Sr3SbBr3 (Pm-3m), neutral V_Sr defect, relative to the pure elements, supercell of 28 atoms | MACE-MPA-0+D3(BJ) (machine-learned potential) | ΔEf: 3.14 eV
HfSnO4 (I-4m2), neutral Hf vacancy, 30-atom cell, from the pure elements | SCAN (remark: doubtful: it includes the strain energy of another functional's geometry) | ΔEf: 18.95 eV